{"formula": "Fe3Ta2V", "sg": "R-3m", "xc": "optPBE-vdW", "density of states within about 0.4 eV of the Fermi level [states/eV per atom]": 1.253, "spin polarisation near the Fermi level [%]": -13.03, "largest spin moment on one atom [μB]": 1.170}